Computed values

At the r2SCAN level, BaMg(TeO3)2 (Pnma) shows an energy above competing phases of 39 meV/atom.
At the r2SCAN level, Au$_3$Ge$_2$Si$_3$P$_6$ (I$\bar{4}$3m) (remark: with spin-orbit coupling) shows an energy above competing phases of 41 meV/atom.
At the HSE06 level, Na2BiNbO6 (P21/c) shows an energy above competing phases of 47 meV/atom.
According to r2SCAN, Ag$_4$Cd$_4$Ga$_3$AlTe$_6$Se$_6$ (P1) has an energy above competing phases of 24 meV/atom and a cohesive energy of 2.89 eV/atom.
According to HSE06, BiGaO3 (R3c) (remark: with spin-orbit coupling) has an energy above competing phases of 83 meV/atom.
At the r2SCAN+rVV10 level, Rb6PdGe4Cl24 (C2/m) shows an energy above competing phases of 26 meV/atom.
At the r2SCAN level, CoMoN$_2$ (P6$_3$/mmc) shows an energy above competing phases of 102 meV/atom, a cohesive energy of 5.24 eV/atom and a states at Fermi level of 0.01 per eV per atom.
According to r2SCAN, TbB$_3$O$_6$ (Ibam) has an energy above competing phases of 27 meV/atom.
At the r2SCAN+U level, NiPd$_4$O$_5$ (Ama2) shows an energy above competing phases of 28 meV/atom.
At the r2SCAN+U level, Ti$_5$V$_2$O$_{13}$ (P$\bar{1}$) shows an energy above competing phases of 14 meV/atom.
At the r2SCAN level, Al$_3$SiP$_2$ON$_7$ (Pm) shows an energy above competing phases of 33 meV/atom and a cohesive energy of 5.52 eV/atom.
According to r2SCAN, PtI$_2$ (Cmce) has an energy above competing phases of 29 meV/atom.
According to r2SCAN, La5Bi3Al8O24 (R3) (remark: with spin-orbit coupling) has an energy above competing phases of 32 meV/atom.
According to r2SCAN+rVV10, NaLiPbSnBi$_6$ (R3m) has an energy above competing phases of 56 meV/atom, a cohesive energy of 2.57 eV/atom and a states at Fermi level of 0.09 per eV per atom.
According to r2SCAN, CePtSn (F$\bar{4}$3m) has an energy above competing phases of 69 meV/atom.
According to HSE06, SiB$_2$O$_5$ (P2$_1$) has an energy above competing phases of 65 meV/atom.
At the r2SCAN level, Li3Pd4Be16Al (R3m) shows an energy above competing phases of 41 meV/atom and a cohesive energy of 3.86 eV/atom.
According to r2SCAN+D4, BiSbS$_3$ (C2/m) (remark: with spin-orbit coupling) has an energy above competing phases of 41 meV/atom.
At the r2SCAN+U level, CrTi$_2$V$_2$O$_8$ (P1) shows an energy above competing phases of 18 meV/atom.
At the r2SCAN level, Ti$_4$O$_7$ (C2/m) shows an energy above competing phases of 7 meV/atom.
According to r2SCAN+rVV10, Cs$_2$W$_3$Mo$_3$Se$_3$S$_3$ (P$\bar{6}$) has an energy above competing phases of 31 meV/atom.
At the r2SCAN level, CaPt2Be2 (I4/mmm) shows an energy above competing phases of 40 meV/atom and a states at Fermi level of 0.16 per eV per atom.
According to r2SCAN, Ba$_4$Ca$_2$NdAgHf$_8$O$_{24}$ (Pm) has an energy above competing phases of 51 meV/atom.
At the r2SCAN+rVV10 level, BaCa6Mg3Sn2Si6O24 (P-3) shows an energy above competing phases of 55 meV/atom.
At the r2SCAN level, Cu$_{11}$Zn$_3$GeS$_{15}$ (Cm) shows an energy above competing phases of 18 meV/atom and a states at Fermi level of 0.52 per eV per atom.
At the r2SCAN+rVV10 level, Rb₂CuTaTe₄ (No. 70) shows an energy above competing phases of 7 meV/atom.
At the r2SCAN+rVV10 level, As$_2$S$_3$ (Pnma) shows an energy above competing phases of 46 meV/atom.
At the r2SCAN+rVV10 level, LaY$_3$Rh$_3$PtSbTe$_3$ (Amm2) shows an energy above competing phases of 46 meV/atom.
According to r2SCAN+rVV10, Sb$_2$Te$_3$ (Pnma) has an energy above competing phases of 29 meV/atom.
According to r2SCAN, MgIr$_2$Sn$_2$ (P$\bar{3}$m1) has an energy above competing phases of 25 meV/atom.
At the r2SCAN level, Cs$_2$AuPO$_4$ (C2/m) shows an energy above competing phases of 45 meV/atom.
According to r2SCAN, Au4InGa3O8 (P63/mmc) (remark: with spin-orbit coupling) has an energy above competing phases of 51 meV/atom.